Simulation summary

r²SCAN+SOC predicts that a Pb-on-Cu substitution in Pt7Cu (space group Fm-3m, cubic) (sublattice concentration 1/4) has a density of states within about 0.4 eV of the Fermi energy of 1.034 states/eV per atom.
rMS-RPBEl gives a Rh-on-Co substitution in C15 NbCo2 (sublattice concentration 1/16) a density of states within about 0.4 eV of the Fermi energy of 1.427 states/eV per atom.